CaLi₂Br₄ [C2/m] by DFT (PBEsol) → electron effective mass 0.36 m_0